- Sn5GeSi4 [Imm2]: DFT (LDA) formation energy 0.11 eV per atom
- hexagonal Na2LiSb [P63/mmc, hexagonal]: vdW-DF-cx bulk modulus 22 GPa
- trigonal Bi2STeCl2 [P3m1, trigonal], uniaxial [0001] strain of +2%, laterally clamped: r2SCAN+D3(BJ) softest optical mode frequency at q = 0 (negative if unstable) 17.65 cm-1
- rhombohedral K2CdGeCl6 [R3, rhombohedral]: PET-OMat-S (machine-learned potential) softest optical mode frequency at q = 0 (negative if unstable) 28.63 cm-1
- Nb2Se5 [C2/m]: MACE-MPA-0 (machine-learned potential) (remark: doubtful: it relaxed to a cell whose proportions differ from the given one's by over 8%) modulus of rigidity (Hill average) 9.07 GPa, polycrystalline Young's modulus (Hill) 23.65 GPa, VRH Poisson's ratio 0.303, longitudinal sound velocity v_l (polycrystalline) 2.870 km s⁻¹, v_t (polycrystal) 1.525 km s⁻¹, Debye temperature derived from elastic moduli 154.6 K
- tetragonal SrRhGeSi2 [I4mm, tetragonal]: DFT (r2SCAN) formation energy -0.62 eV per atom
- rhombohedral AgBr3 [R-3m, rhombohedral]: GFN1-xTB (tight binding) volume 31.5 Å³/atom
- tetragonal MgNb2Ir3 [P4/mmm, tetragonal]: DFT (r2SCAN) formation energy -0.55 eV per atom
- Sr2N2Cl [C2/c], -1% biaxial strain in the (001) plane: HISS density of states N(E) averaged over approximately E_F ± 0.2 eV 0.117 states/eV per atom, total energy per atom referenced to zero strain 1.038 meV per atom, direction-averaged in-plane stress σ_ip (positive for tension) -0.960 GPa
- InAl3As2Sb2 [R3m], at 1.5 GPa: PET-OMAD-S (machine-learned potential) softest optical mode frequency at q = 0 (negative if unstable) 36.84 cm-1
- BaRh2Sn [R-3m], +1.5% uniaxial strain along [0001], other dimensions held: r2SCAN+SOC density of states N(E) averaged over approximately E_F ± 0.2 eV 0.698 states/eV per atom, mean Fermi speed 4.317 10⁵ m/s, total energy per atom referenced to zero strain 1.539 meV per atom, longitudinal stress in uniaxial tension (+) or compression (−) 1.304 GPa
- monoclinic Sc2ZrPdPt2 [C2/c, monoclinic]: DFT-PBEsol v_t (polycrystal) 2.092 km s⁻¹, Debye temperature derived from elastic moduli 265.9 K
- tetragonal PdAuAgIn [I-4m2, tetragonal], under biaxial strain of -3.6% in the (100) plane, other dimensions fixed: DFT (r2SCAN) softest optical mode frequency at q = 0 (negative if unstable) 111.0 cm-1
- monoclinic BiNbO4 [C2/c, monoclinic], under biaxial strain of +2% in the (001) plane, other dimensions fixed: DFT-PBEsol softest optical mode frequency at q = 0 (negative if unstable) 55.71 cm-1
- monoclinic Hf4CO [P2/m, monoclinic]: HSEsol softest optical mode frequency at q = 0 (negative if unstable) 89.39 cm-1
- W2IrPt [Cmmm]: BEEF-vdW (remark: doubtful) mean Fermi speed 4.670 10⁵ m/s